Simulation summary

compound	space group	system	method	remark	result
non-crystalline In–Ga–Zn oxide with [In]:[Ga]:[Zn] = 5:1:6	-	Zn atom (neighbours O at 1.95, 1.99, 2.04 and 2.44 Å; nearest metal Zn at 2.97 Å; 1.84 Å from the defect) at an O vacancy (charge +1; the missing O was bonded to 4 Zn; nearest metals Zn at 1.8 Å, Zn at 1.8 Å, Zn at 1.9 Å, Zn at 2.1 Å and Ga at 3.4 Å)	LAK on r2SCAN geometries	a learned potential made the glass; it may ionize in a larger cell; this form is never the stable one in HSE06	s-projected atomic spin population (PAW sphere) 0.032 electrons; p-orbital spin population in the atom's PAW sphere 0.034 electrons; local d spin magnetization in the PAW sphere 0.007 electrons
[Ge(HO2)2(OH)4]²⁻ anion in water	-	octahedral, singlet, ligand bound by 2 O, protonated at O ×2; ligand, in any protonation state: peroxide	B3LYP-D4/C-PCM with no outer waters	-	largest harmonic vibrational wave number ν̃ 3810 cm^-1
gas-phase reaction Ti(vinyl)(OMe)3 → Ti(OMe)3 + vinyl	-	-	ωB97M-V//PBE0-D3(BJ)	not checked against measurements	bond-breaking enthalpy at 298 K 262.3 kJ mol⁻¹; G(products) − G(reactants) at 298 K and 1 bar 202 kJ mol⁻¹; G(products) − G(reactants) at 500 K and 1 bar 159 kJ mol⁻¹; G(products) − G(reactants) at 700 K and 1 bar 117 kJ mol⁻¹
reaction of adsorbed cyclo[C(CCHO)CCHCHCH] with adsorbed O to adsorbed cyclo[C(CCO)CCHCHCH] and OH on Rh(211)	-	-	rev-vdW-DF2	not checked against measurements	ΔE_r (each adsorbed species calculated separately) -0.16 eV
rock salt Al0.83Sc0.17N with Gd on 2.08% of the cation sites	-	stress-free, one quasi-random Al39Sc8GdN48 cell	r2SCAN+rVV10	-	effective coordination number of aluminum 5.9; average bond length of Al 2.052 Å; effective coordination number of scandium 5.9; average bond length of Sc 2.143 Å; effective coordination number of gadolinium 5.9; average bond length of Gd 2.224 Å
gallium nitride	-	substitutional potassium on the gallium site, defect charge -2, conc. 1E20 cm-3, w/o free-carrier scattering, directional avg.	HSE06 (partly with r2SCAN force constants) + T-matrix and Boltzmann transport	the same calculation in r2SCAN missed its lab check on dopants that give free carriers; the defect's scattering is probably a little low	lattice thermal conductivity κ_L at 300 K for a boundary mean free path of 20 nm 15.7 W/mK; lattice thermal conductivity κ_L at 300 K for a boundary mean free path of 100 nm 32.4 W/mK; lattice thermal conductivity κ_L at 300 K for a boundary mean free path of 1000 nm 55.6 W/mK
amorphous InGaZnO4 of low density (5.24 g/cm³)	-	O atom (bonded to 1 In and 2 Zn; 3.42 Å from the defect) at an O vacancy (charge +2; the missing O was bonded to 2 In and 2 Zn; nearest metals Zn at 2.3 Å, In at 2.5 Å, Zn at 3.1 Å, Ga at 3.3 Å and In at 3.3 Å)	r2SCAN	such values missed their lab check; a learned potential made the glass	nuclear quadrupole coupling constant C_Q of ¹⁷O 5.44 MHz; quadrupolar asymmetry 0.08
elementary step MoCl4* → MoCl3* + Cl* on B-covered Mo(110) with 23.2 preadsorbed B atoms per nm²	-	lateral cell area: 1.12 nm²	optB88-vdW//rev-vdW-DF2	the same calculation in rev-vdW-DF2 missed its lab check on clean surfaces' barriers; the barrier may be too low, as DFT didn't follow the whole path	TS energy vs. gas-phase reactant -2.86 eV; change in apparent activation energy relative to the clean surface, both measured from the gas phase 2.61 eV
2×1-reconstructed Si0.5Ge0.5(100) surface, one H per dimer atom	-	etch step (*Si)2(*SiH)GeH + F2(g) → (*Si)2GeHF + *SiHF (F2 breaking the Ge-Si dimer bond), site with one Ge atom initially bonded to one H (1.54 Å) and three Si (2.40, 2.41, 2.44 Å), 1.22 nm² surface cell	r2SCAN+rVV10	not checked against measurements; one random arrangement of the alloy	reaction energy referenced to the separated reactants -7.08 eV; reaction energy ΔE = E(product) − E(separated reactants), most favorable site found -7.23 eV
bare Co(0001)	-	reaction MoO2Cl2 → MoOCl2* + O* (dissociative adsorption), 0.84 nm² cell	rev-vdW-DF2//r2SCAN+rVV10	not checked against measurements	adsorption energy before reaction (negative if bound) -2.13 eV; E_rxn at the most stable site found (product vs. separated reactants) -1.91 eV
monoclinic hafnium oxide	P21/c, #14	interstitial boron atom, total spin moment of 1 μB in the +2 charge state and 0 μB in the +1 charge state, with a metastable structure in the +1 charge state	HSE06	one charge is never the lowest (negative U); such barriers missed their lab check, and real ones can be far lower	height of the crossing point above the initial-state minimum in the configuration coordinate diagram, electron capture at q = +2 0.11 eV; non-radiative electron-capture barrier by Marcus theory, starting from charge state +2 0.06 eV
reaction Ru(cymene)(chd)* → Ru(cyclo[CH2CHCHCHCHCH])(cymene)* + H* on Ru(0001) precovered with 5.7 NH per nm²	-	1.59 nm² cell, chd: 1,3-cyclohexadiene, cymene: p-cymene	optB88-vdW//rev-vdW-DF2	the same calculation in rev-vdW-DF2 missed its lab check on clean surfaces' barriers	activation energy from the adsorbed reactant 1.04 eV